First-principles data

crystal  case  theory  shortest Pd–As separation, defect charge +1 [Å]  off-center displacement of Pd (charge state +1) [Å]  shortest Pd–As separation, defect charge 0 [Å]  off-center displacement of Pd (charge state 0) [Å]  shortest Pd–As separation, defect charge -1 [Å]  off-center displacement of Pd (charge state -1) [Å]
gallium arsenide  Pd atom occupying a Ga lattice site (Pd_Ga)  DD-RSH-CAM  2.38  0.21  2.41  0.10  2.38  0.02